With HLE17, we obtain for C$_8$H$_8$O$_2$Te$_2$ (P-1) a calculated band gap of 0.36 eV. Calculations on Au$_5$Zn$_3$ (P4/mmm) (+1% biaxial strain parallel to (001)) with HSE06 yield a calculated band gap of 0.00 eV. Calculations on NiSeO$_3$ (Pnma) (-1.5% biaxial strain parallel to (001)) with r2SCAN (remark: not the ground state) yield a calculated band gap of 2.28 eV. Calculations on CaCe3Se4 (Cmmm) with WC yield a calculated band gap of 0.00 eV. With r2SCAN+D3(BJ), we obtain for HfZrSnSe$_6$ (R3) a calculated band gap of 0.30 eV. With HSE12s, we obtain for Zn2Hg3SSe4 (R3m) a calculated band gap of 0.59 eV. Calculations on ZrNbCoSi$_2$ (I-4m2) with mBEEF yield a calculated band gap of 0.00 eV. Calculations on Sr$_2$PtZn$_3$Ga$_4$ (P-4m2) with HSE06 yield a calculated band gap of 0.00 eV. With r2SCAN, we obtain for MnPtAl (P6$_3$/mmc) a calculated band gap of 0.00 eV. With HSE06, we obtain for SrCu$_2$GeO$_4$ (P3$_2$21) a calculated band gap of 1.95 eV. With r2SCAN, we obtain for As$_4$PbS$_8$ (F-43m) (at a pressure of 4.5 GPa) a calculated band gap of 0.00 eV. Calculations on Mg$_2$AsN$_3$ (Cmc2$_1$) with AM05 yield a calculated band gap of 2.72 eV.